According to r2SCAN, PdTiF$_{6}$ (space group R$\bar{3}$) has a magnetization M of 0.00 Bohr magnetons per atom. According to r2SCAN, LiVSiO5 (space group P21/m) has a magnetization M of 0.00 Bohr magnetons per atom. At the HSE06 level, Tl$_{2}$TiF$_{6}$ (space group P$\bar{3}$m1) shows a magnetization M of 0.00 Bohr magnetons per atom. At the r2SCAN+rVV10 level, Ca$_{2}$ZrN$_{2}$ (space group R$\bar{3}$m) shows a magnetization M of 0.00 Bohr magnetons per atom. According to r2SCAN, CaIn$_{2}$SnSb$_{4}$ (space group I$\bar{4}$) has a magnetization M of 0.00 Bohr magnetons per atom. At the HSEsol level, K$_{2}$AgPdCl$_{6}$ (space group P4/mnc) shows a magnetization M of 0.09 Bohr magnetons per atom. According to rev-vdW-DF2, TlOCl (space group Pmmn) has a magnetization M of 0.00 Bohr magnetons per atom. According to HSE06, GeO$_{2}$ (space group I4$_{1}$/amd) has a magnetization M of 0.00 Bohr magnetons per atom. According to r2SCAN+rVV10, Ti$_{3}$C$_{2}$F$_{2}$ (space group P$\bar{3}$m1) has a magnetization M of 0.00 Bohr magnetons per atom. At the r2SCAN level, NdMgPt (space group P$\bar{6}$2m) (remark: 4f moments left out) shows a magnetization M of 0.00 Bohr magnetons per atom. At the r2SCAN+U level, Ba$_{2}$CrTaO$_{6}$ (space group Fm$\bar{3}$m) shows a magnetization M of 0.00 Bohr magnetons per atom. At the r2SCAN level, Cr$_{2}$GeAsO$_{8}$ (space group Imm2) shows a magnetization M of 0.00 Bohr magnetons per atom.